Calculated properties

r2SCAN gives CaAg5Zn2 (Immm, orthorhombic) a states at the Fermi level per eV per atom of its element (Ca 3d) of 0.59, a states at the Fermi level per eV per atom of its element (Ag 4d) of 0.038 and a states at the Fermi level per eV per atom of its element (Zn 3d) of 0.005.
r2SCAN+rVV10 predicts that VBr4F6 (P2_1/c, monoclinic) has a formation energy of -1.7 eV per atom.
r2SCAN gives Mg2Ru2Sn (P4/mbm, tetragonal) a states at the Fermi level per eV per atom of its element (Ru 4d) of 1.19, a states at the Fermi level per eV per atom of its element (Sn 5s) of 0.006 and a states at the Fermi level per eV per atom of its element (Sn 5p) of 0.090.
r2SCAN predicts that Ni2Rh2Zn3 (C2/m, monoclinic) has a resistivity times mean free path along worst axis of 16.9 ×10⁻¹⁶ Ω m².